DFT results

zinc(II) selenide (ZnSe) (R3m, no. 160), (11-20) surface plane, film thickness 6.0 Å by GGA-PBEsol → calculated band gap 2.2 eV; vs lab value: bulk ZnSe (cubic, F-43m): band gap = 2.6 eV